Task: estimate the ωB97X-D3(BJ) result for gaseous Si(OH)(OtBu)⁺ (doublet, cation of: (tert-butoxo)(hydroxo)silicon).
Answer: Hirshfeld charge on Si 0.77 e, hydroxo ligand Hirshfeld charge q(OH) 0.03 e, Hirshfeld partial charge of the tert-butoxo ligand 0.20 e, Hirshfeld spin on Si 0.70, Hirshfeld spin population on the hydroxo ligand 0.13 and Hirshfeld α − β electron population of the tBuO ligand 0.16

Task: estimate the ωB97X-D3(BJ) result for gaseous SiH3(NHMe) (name: (methylamino)silane).
Answer: Hirshfeld charge on Si 0.34 e, partial charge (Hirshfeld) per terminal H on the central Si -0.08 e and Hirshfeld charge on the methylamido ligand -0.09 e

Task: estimate the ωB97X-D3(BJ) result for gaseous SiMe2Br⁻ (singlet, anion of: bromodimethylsilicon).
Answer: Hirshfeld charge on Si -0.12 e, Hirshfeld group charge of each methyl ligand -0.25 e and Hirshfeld charge on Br -0.37 e

Task: estimate the ωB97X-D3(BJ) result for gaseous SiFBr2I⁻ (doublet, anion of: dibromofluoroiodosilane).
Answer: Hirshfeld charge on Si 0.17 e, Hirshfeld charge on F -0.23 e, least positive Hirshfeld charge at a single Br center -0.32 e, highest net charge on an individual bromine atom from Hirshfeld population analysis -0.24 e, Hirshfeld charge on I -0.37 e and Hirshfeld spin on Si 0.41

Task: estimate the ωB97X-D3(BJ) result for gaseous Si(OMe)⁻ (triplet, anion of: methoxosilicon).
Answer: Hirshfeld charge on Si -0.61 e, Hirshfeld charge on the methoxy ligand -0.39 e, Hirshfeld spin on Si 1.77 and methoxido ligand spin population from Hirshfeld analysis 0.23

Task: estimate the ωB97X-D3(BJ) result for gaseous SiClBr2⁻ (singlet, anion of: dibromochlorosilyl radical).
Answer: Hirshfeld charge on Si -0.04 e, Hirshfeld charge on Cl -0.30 e and Hirshfeld net atomic charge on each bromine -0.33 e

Task: estimate the ωB97X-D3(BJ) result for gaseous SiOCl2⁺ (doublet, cation of: dichlorooxosilicon).
Answer: Hirshfeld charge on Si 0.72 e, Hirshfeld charge on O -0.04 e, Hirshfeld net atomic charge on each chlorine 0.16 e, Hirshfeld spin on Si 0.05, Hirshfeld spin on O 0.89 and Hirshfeld spin population on each Cl atom 0.03

Task: estimate the ωB97X-D3(BJ) result for gaseous SiH2F(NsBu2) (name: (di-sec-butylamino)fluorosilane).
Answer: Hirshfeld charge on Si 0.41 e, partial charge (Hirshfeld) per terminal H on the central Si -0.08 e, Hirshfeld charge on F -0.22 e and Hirshfeld charge on the di-sec-butylamido ligand -0.03 e

Q: What does ωB97X-D3(BJ) give for gaseous SiF(NCO) (name: fluoro(isocyanato)silicon)?
A: The Hirshfeld charge on Si is 0.40 e, the Hirshfeld charge on F is -0.20 e and the Hirshfeld charge on the isocyanato ligand is -0.20 e.

Task: estimate the ωB97X-D3(BJ) result for gaseous SiH(NMe2)2⁻ (singlet, anion of: bis(dimethylamido)hydridosilicon).
Answer: Hirshfeld charge on Si -0.11 e, Hirshfeld charge q of the H atom bonded only to the central Si -0.15 e and stockholder (Hirshfeld) charge on each dimethylamido ligand -0.38 e

Task: estimate the ωB97X-D3(BJ) result for gaseous Si(nBu)Cl3 (name: butyltrichlorosilane).
Answer: Hirshfeld charge on Si 0.36 e, Hirshfeld charge on the butyl ligand -0.02 e and Hirshfeld net atomic charge on each chlorine -0.11 e

Q: What does ωB97X-D3(BJ) give for gaseous SiH2(NCO)⁻ (singlet, anion of: dihydrido(isocyanato)silicon)?
A: The Hirshfeld charge on Si is -0.20 e, the Hirshfeld net atomic charge on each hydrogen is -0.15 e and the Hirshfeld charge on the isocyanato ligand is -0.49 e.

Q: What does ωB97X-D3(BJ) give for gaseous SiCl3(OPh)⁻ (doublet, anion of: trichloro(phenoxy)silane)?
A: The Hirshfeld charge on Si is 0.23 e, the least positive Hirshfeld charge at a single Cl center is -0.33 e, the highest net charge on an individual chlorine atom from Hirshfeld population analysis is -0.23 e, the Hirshfeld charge on the phenoxo ligand is -0.36 e, the Hirshfeld spin on Si is 0.53 and the minimum Hirshfeld atomic spin population ρs(Cl) is 0.06.

Task: estimate the ωB97X-D3(BJ) result for gaseous Si(NCO) (name: (isocyanato)silicon).
Answer: Hirshfeld charge on Si 0.21 e, Hirshfeld charge on the isocyanato ligand -0.21 e, Hirshfeld spin on Si 0.85 and Hirshfeld spin population on the isocyanato ligand 0.15

Q: What does ωB97X-D3(BJ) give for gaseous SiMe2(NCO) (name: (isocyanato)dimethylsilicon)?
A: The Hirshfeld charge on Si is 0.36 e, the Hirshfeld group charge of each methyl ligand is -0.07 e, the Hirshfeld charge on the isocyanato ligand is -0.23 e, the Hirshfeld spin on Si is 0.71, the Hirshfeld fragment spin population per methyl ligand is 0.09 and the Hirshfeld spin population on the isocyanato ligand is 0.10.

Task: estimate the ωB97X-D3(BJ) result for gaseous Si(NH2)2⁺ (doublet, cation of: diamidosilicon).
Answer: Hirshfeld charge on Si 0.75 e, partial charge carried by each NH₂ moiety in the Hirshfeld scheme 0.13 e, Hirshfeld spin on Si 0.81 and integrated Hirshfeld spin density on each amido ligand 0.10

Q: What does ωB97X-D3(BJ) give for gaseous SiMe3(OMe)⁺ (doublet, cation of: methoxytrimethylsilane)?
A: The Hirshfeld charge on Si is 0.55 e, the least positive q_Hirshfeld on one Me ligand is 0.07 e, the most positive Hirshfeld partial charge among the CH3 ligands is 0.30 e, the Hirshfeld charge on the methoxy ligand is 0.03 e, the Hirshfeld spin on Si is 0.13 and the minimum Hirshfeld spin population of an individual coordinated methyl group is 0.05.

Task: estimate the ωB97X-D3(BJ) result for gaseous Si(iPr)F3 (name: trifluoro(isopropyl)silane).
Answer: Hirshfeld charge on Si 0.57 e, isopropyl Hirshfeld charge 0.01 e and Hirshfeld net atomic charge on each fluorine -0.19 e

Q: What does ωB97X-D3(BJ) give for gaseous SiMe(NH2)3 (name: triamino(methyl)silane)?
A: The Hirshfeld charge on Si is 0.45 e, the Hirshfeld partial charge on the methyl (Me) ligand is -0.10 e and the partial charge carried by each NH₂ moiety in the Hirshfeld scheme is -0.12 e.

Task: estimate the ωB97X-D3(BJ) result for gaseous SiCpH⁻ (doublet, rearranged, anion of: (cyclopentadienyl)hydridosilicon).
Answer: Hirshfeld charge on Si -0.32 e and Hirshfeld spin on Si 0.82

Task: estimate the ωB97X-D3(BJ) result for gaseous SiH(OEt)3 (name: triethoxysilane).
Answer: Hirshfeld charge on Si 0.49 e, Hirshfeld charge q of the H atom bonded only to the central Si -0.08 e, least positive Hirshfeld charge on one ethoxo ligand -0.14 e and most positive Hirshfeld charge on one ethoxo ligand -0.13 e

Q: What does ωB97X-D3(BJ) give for gaseous SiF2I2⁻ (doublet, anion of: difluorodiiodosilane)?
A: The Hirshfeld charge on Si is 0.21 e, the Hirshfeld net atomic charge on each fluorine is -0.24 e, the Hirshfeld net atomic charge on each iodine is -0.36 e, the Hirshfeld spin on Si is 0.42, the Hirshfeld spin population on each F atom is 0.02 and the Hirshfeld spin population on each I atom is 0.27.

Q: What does ωB97X-D3(BJ) give for gaseous SiFClBr⁺ (singlet, cation of: bromochlorofluorosilyl radical)?
A: The Hirshfeld charge on Si is 0.72 e, the Hirshfeld charge on F is -0.09 e, the Hirshfeld charge on Cl is 0.14 e and the Hirshfeld charge on Br is 0.23 e.

Task: estimate the ωB97X-D3(BJ) result for gaseous SiClBrI (name: bromochloroiodosilyl radical).
Answer: Hirshfeld charge on Si 0.22 e, Hirshfeld charge on Cl -0.10 e, Hirshfeld charge on Br -0.08 e, Hirshfeld charge on I -0.04 e, Hirshfeld spin on Si 0.61 and Hirshfeld spin on Cl 0.10